First-principles data

Within r2SCAN+rVV10, the reaction Ru(dmbd)(CO)3 → Ru(dmbd)(CO)2* + CO* (Ru(dmbd)(CO)3 = tricarbonyl(2,3-dimethylbutadiene)ruthenium) at a full inhibitor layer of pyridine (bound by pyridine → C5H4N* + ½ H2; 4.5 per nm²), less one molecule per cell, on bare (100) face of TiN (1.78 nm² surface unit cell) (remark: not checked against measurements) is found to have an ETS relative to the separated reactants of 1.05 eV, a change in transition-state energy on inhibition, inhibited minus uninhibited, most favourable site on each surface of 2.04 eV and a reaction energy to the adsorbed products, relative to the separated reactants of 0.14 eV.

A defect pair of a N interstitial defect and N on the C site in 4H-silicon carbide [P63mc] (4H polytype, charge 0, Cs symmetry, local vibrational mode: the highest of 5, shared by the defect's N and N) was studied in r²SCAN, where its ¹⁴N → ¹⁵N isotope shift of the harmonic frequency with both defect N atoms substituted equals -40.6 1/cm.

Within ωB97M-V/SMD//B3LYP-D4, the aqueous oxidation of the Si-H bond of Si(OH)-H on an edge of a ten-atom cage cut from silicon and capped with H, as on a (100) face (a cluster model of silicon) by H2O2 (3 further explicit waters, etchant at 1 mol/L, an alternative to the lowest path found, multistep oxidation) (remark: this method missed its lab check; probably too high, as this functional overestimates saddles with a long O-O bond) is found to have an overall free-energy barrier ΔG‡ (25 °C, largest climb from the reactants or any earlier minimum) of 130.9 kJ/mol.

the gas-phase dissociative ionization e⁻ + MoO2(OEt) → MoO(OEt) + O⁺ + 2 e⁻ was studied in B2GP-PLYP-D3(BJ)//ωB97X-D3(BJ) (remark: not checked against measurements), where its thermochemical threshold at 0 K equals 20.22 eV.

Within r²SCAN, an O atom (bonded to 1 In, 1 Ga and 2 Zn; 3.28 Å from the defect) at an O vacancy (charge +2; the missing O was bonded to 1 In and 3 Zn; nearest metals Zn at 2.2 Å, In at 2.4 Å, Zn at 2.8 Å, Ga at 3.0 Å and Zn at 3.0 Å) in a-InGaZnO (In:Ga:Zn = 1:3:6) (remark: not checked against measurements; a learned potential made the glass; without the cell's charged background, about 0.2 eV higher per unit of positive charge; with the core hole its sign may differ) is found to have an O 1s XPS binding energy shift (initial-state approximation) referenced to the mean of all O sites in the defect-free film of 0.56 eV and an initial-state ΔBE(O 1s) vs. the same atom without the defect of 0.04 eV.

Within r2SCAN+rVV10, the reaction 1/2 O2(g) → O(surface) on Si0.5Ge0.5(100)-(2×1):Cl surface (one Cl on each dimer atom) with 13.1 O per nm² then adsorbed (surface unit cell of 1.23 nm²) (remark: this method missed its lab check on metals; a rebuilt layer, which a real surface needn't reach; one random arrangement of the alloy) is found to have an average ΔE of reaction over the coverage range from zero to the present coverage of -3.86 eV and an average reaction energy from 6.5 per nm² to this coverage of -3.82 eV.

Lu-doped zinc-blende Al0.83Sc0.17N (4.17% of cations replaced) (0 GPa, Al38Sc8Lu2N48 quasirandom supercell, single configuration) was studied in DFT-LDA (remark: not checked against measurements), where its lattice parameter a equals 4.448 Å.

the conversion of adsorbed CH3 and adsorbed oxygen into adsorbed CH2 and adsorbed OH on Pt(111) was studied in harmonic transition-state theory on optB88-vdW//rev-vdW-DF2 (remark: the same calculation in rev-vdW-DF2 missed its lab check on barriers), where its log10(kf/s⁻¹) at 200 °C, per site at unit coverages equals -2.8, its log10(kf/s⁻¹) at 300 °C, per site at unit coverages equals -0.2, its log10(kf/s⁻¹) at 400 °C, per site at unit coverages equals 1.6 and its log10 kb (s⁻¹ per site, unit coverages) at 300 °C equals 2.3.

A defect pair of a vacant Sc site and N on the O site in cubic scandium oxide [Ia-3] (C1 geometry, q = +2) was studied in RPBE at r2SCAN's lattice, where its mean N–O distance (defect N to 2 O neighbours) equals 1.274 Å.

The reaction CoCl2(PMe3)2* → CoCl2(PMe3)2(g) at the added Co atom (originally bonded to 3 Co) on Co(0001) with an adatom (1.31 nm² cell) was studied in r2SCAN+rVV10 (remark: not checked against measurements; a ligand lies nearer to the terrace than to the adatom; a state may be metastable; another spin state is close in energy), where its desorption energy of the etching product equals 3.62 eV.

S atom loss from gaseous MoS2 to form MoS was studied in r2SCAN-D4//ωB97X-D3(BJ) (remark: not checked against measurements), where its bond dissociation energy at 0 K equals 4.76 eV.

A surface O atom (bonded to 3 Hf, and to B of the adsorbate; 1.0 Å below the adsorbate-free surface's top heavy atom) beside intact adsorbed BF3 on hydroxylated monoclinic HfO2(-111), with 2.3 terminal OH and 2.3 bridging OH per nm² (coverage 0.76 per nm²) was studied in r2SCAN on r2SCAN+rVV10 geometries, where its net Bader charge of the oxygen atom in the ground state equals -1.48 e and its atoms-in-molecules (AIM) charge on O with the core vacancy present and its charge counted equals -0.88 e.

wurtzite GaN doped with 4.17% La on the cation sites (0 GPa, Ga46La2N48 quasirandom supercell, single configuration) was studied in r²SCAN (remark: not checked against measurements), where its √(C33^D/ρ) equals 7.76 km/s.

Within GGA-PBEsol, the band of the antisymmetric deformation of CH3 bonded to C (mixed with the scissor of CH2 bonded to C and N; 7 modes per cell) at the reacting site after the step Si-H* + Hf(NEtMe)4 → Si-Hf(NEtMe)3* + HNEtMe on fully H-covered Si(111) surface (one terminal H per first-layer Si) (1.2 nm² supercell) (remark: not checked against measurements; the product may have lower forms; rough, from few k-points) is found to have an IR intensity per cell summed over both in-plane directions of 38 km/mol.

an O vacancy in amorphous Ga2O3 (180-atom sample no. 4) was studied in HISS + transition-state theory with r2SCAN prefactors (remark: a learned potential made the glass; not checked against measurements; corrected for the glass's own relaxation; a lower path may be missing), where its activation energy Ea for diffusion of the defect with charge +2 between 100 and 400 °C equals 1.84 eV and its log10 of the diffusion pre-exponential factor D0 in cm²/s, charge state +2, 100 to 400 °C equals -0.6.

A Ga atom (bonded to 4 O; to 5 O without the defect; 2.45 Å from the defect) at an O vacancy holding one H (charge -1; as H on metal; the missing O was bonded to 1 In, 2 Ga and 1 Zn; nearest metals Ga at 1.8 Å, In at 2.5 Å, Ga at 2.5 Å, Zn at 2.7 Å and Zn at 2.9 Å) in amorphous InGaZnO4 of low density (5.53 g/cm³) was studied in r²SCAN (remark: not checked against measurements; a learned potential made the glass; it may ionize in a larger cell; metals trap two of the electrons, and in HSE06 such forms are almost never as stable as charge +1; includes a lasting rearrangement of the glass; without the cell's charged background, about 0.2 eV higher per unit of positive charge; with the core hole its sign may differ), where its Ga 1s XPS binding energy shift (initial-state approximation) referenced to the mean of all Ga sites in the defect-free film equals -0.02 eV and its initial-state ΔBE(Ga 1s) vs. the same atom without the defect equals 0.05 eV.

Within CCSD(T)//ωB97X-D3(BJ), gas-phase negative ion formation via e⁻ + HfH2 → HfH⁻ + H (remark: not checked against measurements) is found to have a thermochemical threshold at 0 K of 2.53 eV.

Vacancy-assisted Ag migration in Zr (zirconium) [P63/mmc] (Zr-site substitutional–vacancy pair, vacancy also on the Zr site) was studied in RPBE on r2SCAN geometries (remark: not checked against measurements), where its migration energy in the (001) plane equals 0.73 eV, its upper bound on the migration barrier for three-dimensional diffusion equals 0.83 eV, its peak energy of the highest impurity–vacancy exchange step, measured from the most strongly bound impurity–vacancy pair equals 0.73 eV and its solute–vacancy binding energy (positive = attractive) equals 0.09 eV.

RuCl4 adsorbed on the Al-terminated RuAl(100) surface was studied in rev-vdW-DF2 (remark: this method missed its lab check on binding energies), where its Gibbs free energy change on adsorption (harmonic) at 200 °C and 10 Pa equals -5.41 eV, its Gibbs free energy change on adsorption (harmonic) at 300 °C and 10 Pa equals -5.12 eV and its Gibbs free energy change on adsorption (harmonic) at 400 °C and 10 Pa equals -4.84 eV.

a neutral Ag atom interacting with a neutral Cd atom in vacuum (lowest electronic state found, classical scattering, repulsive part of the potential, vs. center-of-mass energy) was studied in scalar-relativistic ωB97M-V (remark: not checked against measurements), where its cross section for momentum transfer at an energy of 100 eV equals 5.40 Å², its cross section for momentum transfer at an energy of 300 eV equals 3.45 Å², its cross section for momentum transfer at an energy of 1000 eV equals 1.91 Å² and its cross section for momentum transfer at an energy of 3000 eV equals 1.05 Å².

A Cl interstitial defect in Al2Ca [Fd-3m] was studied in r2SCAN + defect scattering theory (remark: not checked against measurements), where its dilute-limit defect resistivity per at.% equals 15.4 μΩ cm per at.%.

Within a mean-field microkinetic model on optB88-vdW//rev-vdW-DF2 (worse than guessing on published processes), ruthenium thermal ALD on Ru(0001), precursor RuH2(PF3)4, second reactant NH3, third reactant H2 (doses: 10 Pa for 2 s then 100 Pa for 10 s then 100 Pa for 10 s, with 5 s purges) (remark: this model missed its lab check; no growth of Ru; that may be false, as this functional puts deposition too far uphill; not yet steady) is found to have a net Ru growth per cycle at 200 °C of 0.14 atoms/nm².

Within HISS, oxygen vacancy (V_O) in the vicinity of the HfO2/Si(001) interface (2.7 Å inside amorphous HfO2 from interface 1 between HfO2 and the upper (001) surface of Si, 3-fold Hf-coordinated site) (remark: one site in one model; one charge is only metastable; the same calculation in HSE06 missed its lab check) is found to have an E(+1/0) − EV, with EV of Si of 1.54 eV.

Within LDA on r2SCAN+rVV10 geometries, a freestanding (0001)-oriented film of wurtzite ZnO (P63mc, 2 cation layers thick) (2×2 slab model with a 36 Å² cross section, F⁻/H⁺ added to the positive/negative side, 2 per side) (remark: not checked against measurements; rough, as the bare film leaves this phase) is found to have a reaction energy relative to the bare film per pair of charges added to the surfaces, with uptake of HF (negative if favorable) of -0.962 eV.

Within PBEsol on r2SCAN+rVV10 geometries, a ferroelectric o-phase (Pca21) Hf0.5Zr0.5O2 (111) layer between two grounded Ru (0001) contacts (6 cation planes thick, ordered alloy, hcp Ru strained to fit the film, abrupt single-domain model, polarization counted from cubic fluorite, with 1/4 O removed for each outermost cation at its top interface, polarized away from the top interface) (remark: not checked against measurements) is found to have a shift in the top-electrode electron injection barrier, referenced to the stoichiometric interface of -0.14 eV.

Within LAK on r2SCAN geometries, an O atom (bonded to 4 In; to 3 In without the defect; 2.47 Å from the defect) at interstitial H (charge -1; as H on metal; nearest metals In at 1.8 Å, In at 2.0 Å, In at 2.5 Å, In at 3.3 Å and In at 3.7 Å) in amorphous In2O3 (remark: such values missed their lab check; a learned potential made the glass; usually not the lowest form at this charge) is found to have a ¹⁷O quadrupolar coupling constant C_Q of -1.50 MHz.

Within r2SCAN+rVV10, an antiparallel bilayer of boron phosphide on WS2 in AbA Cb stacking (stacking listed bottom to top, anions in uppercase, layers strained to a common in-plane lattice constant) (remark: not checked against measurements) is found to have a valence-band maximum (VBM) at K vs. vacuum above the slab of -5.308 eV, a proportion of the valence-band-edge state localised in layer 1 from the bottom of 16 %, a proportion of the valence-band-edge state localised in layer 2 from the bottom of 84 %, an E_CBM(K) − E_vac (top side) of -4.252 eV, a fraction of the CBM state localized on layer 1 from the bottom of 2 % and a fraction of the CBM state localized on layer 2 from the bottom of 98 %.

Within rev-vdW-DF2//r2SCAN+rVV10, the reaction O-[C3H9Si]* + Ru(acac)2(CO)2 → O-Ru(acac)(CO)2* + [C3H9Si]acac (Ru(acac)2(CO)2 = bis(acetylacetonato)dicarbonylruthenium) at a full inhibitor layer of (dimethylamino)trimethylsilane (bound by SiMe3(NMe2) + H* → SiC3H9* + C2H7N; 2.8 per nm²) on non-crystalline SiO2 with 4.1 surface OH groups per square nanometer (1.45 nm² surface unit cell) (remark: not checked against measurements; from a constrained structure, not a true saddle; one patch of a glass that a learned potential made; the slab has a lower form) is found to have an ETS relative to the separated reactants of 3.33 eV and an activation barrier relative to the adsorbed state of 4.08 eV.

Within r²SCAN, GB diffusion of Cu in the Σ5 (310)[001] symmetric tilt GB of fcc Au (remark: this method missed its lab check; may depend on the cell's width) is found to have an activation energy for diffusion along [1-30] (including any defect formation energy) of 0.91 eV, an activation energy in the easiest direction minus the bulk value of -0.28 eV and a minimum Qgb plus segregation energy, relative to lattice diffusion of -0.51 eV.

Within RPBE//r2SCAN+rVV10, the reaction Br* + H* → HBr(g) (recombinative desorption) at neighbouring atoms of two dimers in one row (Ge-Br and Ge-H) on otherwise clean Ge(001)-2×1 (2.56 nm² cell) (remark: not checked against measurements) is found to have a ΔE_rxn (separated products) of 1.29 eV.

Within RPBE on rescaled r2SCAN geometries, a free-standing 0.47 nm diameter [010] nanowire of RhSi [Pnma] (4 atoms per repeat, as Rh2Si2, 300 K, current along the wire) (remark: not checked against measurements; very sensitive to the Fermi level) is found to have a ballistic electrical conductance for a chemical potential shift of -0.2 eV of 0.998 G₀, a ballistic electrical conductance for a chemical potential shift of -0.1 eV of 1.03 G₀, a ballistic electrical conductance for a chemical potential shift of +0.1 eV of 3.37 G₀ and a ballistic electrical conductance for a chemical potential shift of +0.2 eV of 4.20 G₀.

a neutral Ru atom interacting with a neutral Au atom in vacuum (lowest state identified, spin-unrestricted SCF) was studied in scalar-relativistic r2SCAN, where its mean-square total spin ⟨S²⟩ at a distance of 0.9 Å equals 3.76, its mean-square total spin ⟨S²⟩ at a distance of 1 Å equals 3.76, its mean-square total spin ⟨S²⟩ at a distance of 1.1 Å equals 3.76, its mean-square total spin ⟨S²⟩ at a distance of 1.2 Å equals 3.76, its mean-square total spin ⟨S²⟩ at a distance of 1.3 Å equals 3.76 and its mean-square total spin ⟨S²⟩ at a distance of 1.4 Å equals 3.76.